First-principles data

At the hybrid DFT (HSE06) level, In on Hf's site next to Nb on Hf's site in monoclinic HfO2 in P21/c (charge +1, spin 1/2, about C1 symmetry, nucleus: O with 3 Hf at 2.04 to 2.19 Å, 2.71 Å from the atom with the most spin) (remark: the sign means little, as η is near 1) shows a quadrupole coupling eQVzz/h of ¹⁷O of -1.51 MHz and a field-gradient asymmetry η of 0.96. At the r2SCAN on HSE06 geometries level, a nearest-neighbor Si_Al–N_O pair in θ-aluminium oxide (charge +1, spin 1/2, on the Al site with 4 O at a mean 1.77 Å and the O site with 3 Al at a mean 1.79 Å, about C1 symmetry, nucleus: O with 3 Al at 1.76 to 1.86 Å, 2.89 Å from the atom with the most spin) shows a quadrupole coupling eQVzz/h of ¹⁷O of 3.49 MHz and a net spin on the atom (in its Voronoi cell) of 0.024 electrons. According to r2SCAN on HSE06 geometries, Ti on Hf's site next to Y on Hf's site in HfZrO4 in Pc (polar orthorhombic phase, Hf and Zr in alternate (001) planes, charge 0, spin 1/2, about C1 symmetry, nucleus: O with 1 Ti at 1.87 Å, 1 Zr at 2.25 Å and 1 Y at 2.55 Å, 2.26 Å from the atom with the most spin) (remark: a lower, rearranged state exists) has a quadrupole coupling eQVzz/h of ¹⁷O of -5.17 MHz and a net spin on the atom (in its Voronoi cell) of 0.363 electrons. According to r2SCAN on HSE06 geometries, a nearest-neighbor Ti_Zr–F_O pair in monoclinic zirconium oxide (charge 0, spin 1/2, on the O site with 3 Zr at a mean 2.09 Å, about C1 symmetry, nucleus: O with 3 Zr at 2.15 to 2.27 Å and 1 Ti at 2.16 Å, 2.16 Å from the atom with the most spin) has a quadrupole coupling eQVzz/h of ¹⁷O of -0.79 MHz and a net spin on the atom (in its Voronoi cell) of 0.008 electrons. At the hybrid DFT (HSE06) level, a nearest-neighbor H_i–Al_Si pair in ZrSiO4 (zirconium orthosilicate) in #141 (charge -1, spin 1/2, about C1 symmetry, nucleus: O with 1 Si at 1.60 Å and 2 Zr at 2.19 to 2.20 Å, 2.19 Å from the atom with the most spin) (remark: this charge is never the stable one; the sign means little, as η is near 1) shows a quadrupole coupling eQVzz/h of ¹⁷O of -2.71 MHz and a field-gradient asymmetry η of 0.94.